Computed values

formula; space group; case; expt.; method; remark; surface energy per unit area [J m⁻²]
rock-salt ZrC; Fm-3m; (001) facet, 7.1 Å film; ZrC (Fm-3m): mean surface energy = 0.9 J/m²; GGA-PBEsol; doubtful: it includes the strain energy of another functional's geometry; 1.9